zinc-blende ZnS (F-43m) | derived from r2SCAN, and from the RPA on the lowest face (on RPBE's orbitals, with r2SCAN's relaxation) | Griffith toughness by the RPA: 0.337 MPa √m